Calculated properties

| crystal | symmetry | case | theory | remark | isotropic hyperfine coupling constant a_iso for ¹¹⁵In [MHz] | anisotropic ¹¹⁵In hyperfine interaction constant b (A∥ = a + 2b) [MHz] |
|---|---|---|---|---|---|---|
| bixbyite In2O3 | Ia-3 | Be on In's site, charge 0, spin 1/2, on the In site with 6 O at a mean 2.19 Å, about C1 symmetry, nucleus: In with 6 O at 2.18 to 2.20 Å, 3.7 Å from the atom with the most spin | PBEsol on HSE06 geometries | a lower, rearranged state exists; the isotropic part lacks core polarization | -20.8 | -0.62 |